r2SCAN meta-GGA gives Ti8Fe2InGa5 in I4/mmm a volume of 15.3 Å³/atom.
DFT (PBEsol) gives BaZnSb2 in P4/nmm a lowest optical phonon at the zone centre (negative if imaginary) of -131.2 cm⁻¹.
MEAM (force field) gives VNi in I41/amd a lowest optical phonon at the zone centre (negative if imaginary) of 213.5 cm⁻¹.
SevenNet-0 (machine-learned potential) predicts that CaIn2SnO6 in R-3 has a formation energy of -1.93 eV/atom.